Simulation summary

According to r2SCAN+rVV10, free-standing WSi$_2$N$_4$ monolayer with an H adatom has a preferred charge state when the Fermi level lies at the middle of the band gap of -1 e.